{"formula": "ordered Mg₀.₇₅Cd₀.₂₅Te", "sg": "#215", "case": "W incorporated on the Cd sublattice (WCd), chemically ordered alloy", "xc": "DFT-HSE06", "ZPL (h⁺ capture at q = 0) [eV]": 1.39, "E_rel (h⁺ capture at q = 0) [eV]": 0.30, "mean energy of the phonons coupled to hole capture by a centre of charge 0 [meV]": 25, "lower bound to the Huang-Rhys S factor for hole capture at a centre in charge state 0": 12.2, "classical activation barrier to radiationless hole capture at a centre of charge 0 [eV]": 0.98, "Eem (radiative h⁺ capture, initial charge 0) [eV]": 1.09}
{"formula": "Si₂CN₄", "sg": "#41", "case": "vanadium incorporated on the C sublattice", "xc": "r²SCAN with HSE06 band edges", "remark": "this method missed its lab check on levels", "zero-phonon line for electron capture in charge state +1 [eV]": 3.29, "relaxation energy for electron capture in charge state +1 [eV]": 0.87, "mean energy of the phonons coupled to electron capture by a center of charge +1 [meV]": 100, "configuration-coordinate crossing-point barrier for electron capture by the +1 charge state [eV]": 1.67, "PL band width W(300 K) for electron capture by the +1 state [eV]": 0.71}
{"formula": "ordered In₀.₂₅Al₀.₇₅P", "sg": "#215", "case": "Si at an interstitial site (Siᵢ), chemically ordered alloy", "xc": "r²SCAN with HSE06 band edges", "remark": "a lower state may be missing; the guest may have taken a host atom's site", "zero-phonon line for electron capture in charge state +1 [eV]": 1.33, "relaxation energy for electron capture in charge state +1 [eV]": 0.45, "PL band width W(300 K) for electron capture by the +1 state [eV]": 0.38}
{"formula": "ordered Ga₀.₂₅Al₀.₇₅P", "sg": "#215", "case": "Sb incorporated on the Ga sublattice (SbGa), chemically ordered alloy", "xc": "DFT-HSE06", "ZPL (h⁺ capture at q = +1) [eV]": 1.18, "E_rel (h⁺ capture at q = +1) [eV]": 0.25, "mean energy of the phonons coupled to hole capture by a centre of charge +1 [meV]": 41, "lower bound to the Huang-Rhys S factor for hole capture at a centre in charge state +1": 6.1, "classical activation barrier to radiationless hole capture at a centre of charge +1 [eV]": 0.86, "Eem (radiative h⁺ capture, initial charge +1) [eV]": 0.93}
{"formula": "Al₇BN₈", "sg": "#8", "case": "Nb incorporated on the Al sublattice (NbAl), ordered alloy, Wyckoff position 4b, coordinated by 4 N at an average distance of 1.90 Å", "xc": "DFT-HSE06", "ZPL (h⁺ capture at q = +1) [eV]": 2.82, "E_rel (h⁺ capture at q = +1) [eV]": 1.23, "mean energy of the phonons coupled to hole capture by a centre of charge +1 [meV]": 70, "lower bound to the Huang-Rhys S factor for hole capture at a centre in charge state +1": 17.6, "classical activation barrier to radiationless hole capture at a centre of charge +1 [eV]": 0.51, "Eem (radiative h⁺ capture, initial charge +1) [eV]": 1.58}